RbZn$_2$I$_5$ (space group C2) was studied in SevenNet-l3i5 (machine-learned potential), where its G$_{Hill}$ equals 3.17 GPa, its modulus of elasticity (Hill average) equals 8.32 GPa, its isotropic Poisson ratio (VRH) equals 0.311, its isotropic aggregate V$_P$ equals 1.717 km s⁻¹, its aggregate shear-wave velocity V$_S$ equals 0.899 km s⁻¹ and its Debye temperature (elastic) equals 84.20 K.
CN$_{2}$Nb$_{3}$W (space group Imm2) was studied in PET-OMAD-S (machine-learned potential), where its G$_{Hill}$ equals 145.6 GPa, its modulus of elasticity (Hill average) equals 373.7 GPa, its isotropic Poisson ratio (VRH) equals 0.284, its isotropic aggregate V$_P$ equals 6.849 km s⁻¹, its aggregate shear-wave velocity V$_S$ equals 3.764 km s⁻¹ and its Debye temperature (elastic) equals 551.8 K.
MnNi$_2$Mg$_3$ (space group P4/mmm) was studied in MACE-MPA-0 (machine-learned potential) (remark: not the ground state), where its G$_{Hill}$ equals 33.01 GPa, its modulus of elasticity (Hill average) equals 85.31 GPa, its second-order elastic constant C$_{11}$ equals 99.55 GPa, its second-order elastic constant C$_{12}$ equals 45.09 GPa, its second-order elastic constant C$_{13}$ equals 62.30 GPa and its second-order elastic constant C$_{33}$ equals 78.37 GPa.
Within DFT (PBEsol), L12 LaPd$_3$ (space group Pm$\bar{3}$m) (remark: doubtful: differences from other cells or methods may come from unequal k-meshes, smearings or other settings) is found to have a G$_{Hill}$ of 54.36 GPa, a modulus of elasticity (Hill average) of 143.2 GPa, a second-order elastic constant C$_{11}$ of 195.6 GPa, a second-order elastic constant C$_{12}$ of 98.39 GPa and a second-order elastic constant C$_{44}$ of 58.56 GPa.
Within SevenNet-l3i5 (machine-learned potential), Co$_3$Ni$_5$Sn$_4$ (space group P3m1) is found to have a G$_{Hill}$ of 13.03 GPa, a modulus of elasticity (Hill average) of 37.87 GPa, a second-order elastic constant C$_{11}$ of 190.8 GPa, a second-order elastic constant C$_{12}$ of 161.8 GPa, a second-order elastic constant C$_{13}$ of 75.74 GPa and a second-order elastic constant C$_{33}$ of 211.4 GPa.
YAgTe$_2$ (space group P$\bar{3}$m1) was studied in DFT (PBEsol), where its G$_{Hill}$ equals 22.91 GPa, its modulus of elasticity (Hill average) equals 60.77 GPa, its second-order elastic constant C$_{11}$ equals 86.88 GPa, its second-order elastic constant C$_{12}$ equals 41.25 GPa and its second-order elastic constant C$_{13}$ equals 42.79 GPa.
Within MACE-MPA-0 (machine-learned potential), TaCoPtAl5 (space group Pmm2) is found to have a G$_{Hill}$ of 64.90 GPa, a modulus of elasticity (Hill average) of 171.5 GPa, an isotropic Poisson ratio (VRH) of 0.321, an isotropic aggregate V$_P$ of 5.481 km s⁻¹, an aggregate shear-wave velocity V$_S$ of 2.814 km s⁻¹ and a Debye temperature (elastic) of 385.4 K.
Within SevenNet-0 (machine-learned potential), TiCo$_2$PtSi$_4$ (space group Pm) is found to have a G$_{Hill}$ of 23.79 GPa, a modulus of elasticity (Hill average) of 67.89 GPa, an isotropic Poisson ratio (VRH) of 0.427, an isotropic aggregate V$_P$ of 5.086 km s⁻¹, an aggregate shear-wave velocity V$_S$ of 1.818 km s⁻¹ and a Debye temperature (elastic) of 257.4 K.
Within PET-OMat-S (machine-learned potential), Ca$_2$MnS$_3$ (space group C2/m) is found to have a G$_{Hill}$ of 35.84 GPa, a modulus of elasticity (Hill average) of 90.76 GPa, an isotropic Poisson ratio (VRH) of 0.266, an isotropic aggregate V$_P$ of 6.107 km s⁻¹, an aggregate shear-wave velocity V$_S$ of 3.447 km s⁻¹ and a Debye temperature (elastic) of 412.3 K.
CdZn$_4$SSe$_4$ (space group I$\bar{4}$m2) was studied in PET-OMat-S (machine-learned potential), where its G$_{Hill}$ equals 24.76 GPa, its modulus of elasticity (Hill average) equals 64.59 GPa, its second-order elastic constant C$_{11}$ equals 93.74 GPa, its second-order elastic constant C$_{12}$ equals 25.55 GPa, its second-order elastic constant C$_{13}$ equals 44.86 GPa and its second-order elastic constant C$_{33}$ equals 77.31 GPa.
Within PET-OMat-S (machine-learned potential), Hf2Mn3Co (space group R-3m) is found to have a G$_{Hill}$ of 51.79 GPa, a modulus of elasticity (Hill average) of 140.9 GPa, a second-order elastic constant C$_{11}$ of 211.8 GPa, a second-order elastic constant C$_{12}$ of 133.2 GPa, a second-order elastic constant C$_{13}$ of 139.5 GPa and a second-order elastic constant C$_{33}$ of 276.2 GPa.
Hf$_3$V$_2$O$_{10}$ (space group R$\bar{3}$m) was studied in PET-OMat-S (machine-learned potential), where its G$_{Hill}$ equals 113.3 GPa, its modulus of elasticity (Hill average) equals 294.9 GPa, its second-order elastic constant C$_{11}$ equals 396.7 GPa, its second-order elastic constant C$_{12}$ equals 152.7 GPa, its second-order elastic constant C$_{13}$ equals 199.7 GPa and its second-order elastic constant C$_{33}$ equals 328.0 GPa.
SrRh2SiGe (space group P4/nmm) was studied in hybrid DFT (HSE06), where its G$_{Hill}$ equals 43.78 GPa, its modulus of elasticity (Hill average) equals 117.7 GPa, its energy relative to the Cm phase equals 97.51 meV per atom, its isotropic Poisson ratio (VRH) equals 0.344, its isotropic aggregate V$_P$ equals 5.020 km s⁻¹ and its aggregate shear-wave velocity V$_S$ equals 2.445 km s⁻¹.
Cs$_2$TlCrF$_6$ (space group Fm$\bar{3}$m) was studied in HSEsol, where its G$_{Hill}$ equals 15.04 GPa, its modulus of elasticity (Hill average) equals 40.25 GPa, its second-order elastic constant C$_{11}$ equals 76.60 GPa, its second-order elastic constant C$_{12}$ equals 23.67 GPa, its second-order elastic constant C$_{44}$ equals 10.11 GPa and its maximum site-projected spin moment equals 2.566 Bohr magnetons.
TlNiF$_3$ (space group Pm$\bar{3}$m) (at the lattice parameters of TlPdF$_3$) was studied in MACE-MPA-0 (machine-learned potential), where its G$_{Hill}$ equals 19.85 GPa, its modulus of elasticity (Hill average) equals 49.34 GPa, its second-order elastic constant C$_{11}$ equals 45.10 GPa, its second-order elastic constant C$_{12}$ equals 25.39 GPa, its second-order elastic constant C$_{44}$ equals 31.62 GPa and its isotropic Poisson ratio (VRH) equals 0.243.
Within PET-MAD-S 1.6 (machine-learned potential), BaAg2ZnSi (space group Imm2) is found to have a G$_{Hill}$ of 11.46 GPa, a modulus of elasticity (Hill average) of 32.09 GPa, an isotropic Poisson ratio (VRH) of 0.400, an isotropic aggregate V$_P$ of 3.251 km s⁻¹, an aggregate shear-wave velocity V$_S$ of 1.329 km s⁻¹ and a Debye temperature (elastic) of 157.8 K.
TlInF6 (space group R-3) was studied in PET-MAD-S 1.6 (machine-learned potential), where its G$_{Hill}$ equals 17.74 GPa, its modulus of elasticity (Hill average) equals 43.88 GPa, its second-order elastic constant C$_{11}$ equals 43.08 GPa, its second-order elastic constant C$_{12}$ equals 6.59 GPa, its second-order elastic constant C$_{13}$ equals 27.85 GPa and its second-order elastic constant C$_{33}$ equals 68.05 GPa.
La$_4$Ir$_3$Zn (space group Pmm2) was studied in PET-OMat-S (machine-learned potential), where its G$_{Hill}$ equals 19.01 GPa, its modulus of elasticity (Hill average) equals 52.55 GPa, its isotropic Poisson ratio (VRH) equals 0.382, its isotropic aggregate V$_P$ equals 3.167 km s⁻¹, its aggregate shear-wave velocity V$_S$ equals 1.383 km s⁻¹ and its Debye temperature (elastic) equals 159.0 K.
Within MACE-MPA-0 (machine-learned potential), Mg$_2$Hg$_2$SeTe$_3$ (space group P3m1) is found to have a G$_{Hill}$ of 12.76 GPa, a modulus of elasticity (Hill average) of 34.01 GPa, a second-order elastic constant C$_{11}$ of 54.00 GPa, a second-order elastic constant C$_{12}$ of 29.57 GPa, a second-order elastic constant C$_{13}$ of 20.60 GPa and a second-order elastic constant C$_{33}$ of 56.25 GPa.
Ca$_5$Au$_4$Ga (space group P4/mmm) was studied in SevenNet-0 (machine-learned potential), where its G$_{Hill}$ equals 16.58 GPa, its modulus of elasticity (Hill average) equals 44.46 GPa, its second-order elastic constant C$_{11}$ equals 65.81 GPa, its second-order elastic constant C$_{12}$ equals 36.43 GPa, its second-order elastic constant C$_{13}$ equals 37.28 GPa and its second-order elastic constant C$_{33}$ equals 65.33 GPa.
Within PET-MAD-S 1.6 (machine-learned potential), Sc$_4$CdCu$_2$Zn (space group R$\bar{3}$m) is found to have a G$_{Hill}$ of 40.75 GPa, a modulus of elasticity (Hill average) of 104.7 GPa, a second-order elastic constant C$_{11}$ of 140.4 GPa, a second-order elastic constant C$_{12}$ of 56.10 GPa, a second-order elastic constant C$_{13}$ of 48.02 GPa and a second-order elastic constant C$_{33}$ of 144.0 GPa.
Within PET-OMat-S (machine-learned potential), Hf$_2$Ti$_4$AgSb (space group Pm) is found to have a G$_{Hill}$ of 51.66 GPa, a modulus of elasticity (Hill average) of 134.2 GPa, an isotropic Poisson ratio (VRH) of 0.298, an isotropic aggregate V$_P$ of 4.568 km s⁻¹, an aggregate shear-wave velocity V$_S$ of 2.449 km s⁻¹ and a Debye temperature (elastic) of 306.5 K.
Within PET-OMat-S (machine-learned potential), Mg$_2$CdZnS$_4$ (space group P1) is found to have a G$_{Hill}$ of 21.56 GPa, a modulus of elasticity (Hill average) of 57.42 GPa, an ω$_{max}$(Γ) of the simulation cell of 383.4 cm^-1, a ΔE relative to the R3m configuration of -9.232 meV per atom, an isotropic Poisson ratio (VRH) of 0.332 and an isotropic aggregate V$_P$ of 5.179 km s⁻¹.
Within SevenNet-l3i5 (machine-learned potential), CdHg$_2$Zn$_2$Te$_5$ (space group R3m) is found to have a G$_{Hill}$ of 14.16 GPa, a modulus of elasticity (Hill average) of 37.60 GPa, a second-order elastic constant C$_{11}$ of 58.86 GPa, a second-order elastic constant C$_{12}$ of 26.50 GPa, a second-order elastic constant C$_{13}$ of 22.60 GPa and a second-order elastic constant C$_{33}$ of 67.14 GPa.
Ti4Se3S (space group C2) (on the lattice of Zr4Se3S) was studied in PET-OMat-S (machine-learned potential), where its G$_{Hill}$ equals 45.68 GPa, its modulus of elasticity (Hill average) equals 107.3 GPa, its isotropic Poisson ratio (VRH) equals 0.175, its isotropic aggregate V$_P$ equals 4.888 km s⁻¹, its aggregate shear-wave velocity V$_S$ equals 3.067 km s⁻¹ and its Debye temperature (elastic) equals 372.4 K.
Hf$_3$Sn (space group Cmcm) was studied in PET-MAD-S 1.6 (machine-learned potential), where its G$_{Hill}$ equals 35.58 GPa, its modulus of elasticity (Hill average) equals 96.23 GPa, its isotropic Poisson ratio (VRH) equals 0.352, its isotropic aggregate V$_P$ equals 3.512 km s⁻¹, its aggregate shear-wave velocity V$_S$ equals 1.678 km s⁻¹ and its Debye temperature (elastic) equals 202.1 K.
In$_2$TiF$_6$ (space group C2/m) was studied in PET-OMat-S (machine-learned potential), where its G$_{Hill}$ equals 6.09 GPa, its modulus of elasticity (Hill average) equals 15.55 GPa, its isotropic Poisson ratio (VRH) equals 0.276, its isotropic aggregate V$_P$ equals 2.286 km s⁻¹, its aggregate shear-wave velocity V$_S$ equals 1.272 km s⁻¹ and its Debye temperature (elastic) equals 157.6 K.
ScIn$_3$N$_4$ (space group Pm$\bar{3}$m) was studied in DFT (PBEsol), where its G$_{Hill}$ equals 108.7 GPa, its modulus of elasticity (Hill average) equals 273.0 GPa, its second-order elastic constant C$_{11}$ equals 298.9 GPa, its second-order elastic constant C$_{12}$ equals 129.6 GPa and its second-order elastic constant C$_{44}$ equals 128.6 GPa.
CaB2O3F2 (space group P31m) was studied in hybrid DFT (HSE06) (remark: doubtful: two programs disagree under PBEsol), where its G$_{Hill}$ equals 28.25 GPa, its modulus of elasticity (Hill average) equals 75.48 GPa and its isotropic Poisson ratio (VRH) equals 0.336.
HfNb2MoAs4 (space group Pmm2) was studied in PET-OMAD-S (machine-learned potential), where its G$_{Hill}$ equals 89.55 GPa, its modulus of elasticity (Hill average) equals 224.8 GPa, its isotropic Poisson ratio (VRH) equals 0.255, its isotropic aggregate V$_P$ equals 5.458 km s⁻¹, its aggregate shear-wave velocity V$_S$ equals 3.128 km s⁻¹ and its Debye temperature (elastic) equals 400.5 K.
NaPrRuH6 (space group P4/nmm) was studied in PET-OMat-S (machine-learned potential), where its G$_{Hill}$ equals 21.82 GPa, its modulus of elasticity (Hill average) equals 55.11 GPa, its ω$_{max}$(Γ) of the simulation cell equals 1807 cm^-1, its ΔE relative to the F$\bar{4}$3m configuration equals 23.25 meV per atom, its isotropic Poisson ratio (VRH) equals 0.263 and its isotropic aggregate V$_P$ equals 3.926 km s⁻¹.
VNbFe4 (space group F-43m) was studied in SevenNet-0 (machine-learned potential), where its G$_{Hill}$ equals 59.24 GPa, its modulus of elasticity (Hill average) equals 156.9 GPa, its second-order elastic constant C$_{11}$ equals 225.8 GPa, its second-order elastic constant C$_{12}$ equals 110.0 GPa, its second-order elastic constant C$_{44}$ equals 60.15 GPa and its isotropic Poisson ratio (VRH) equals 0.324.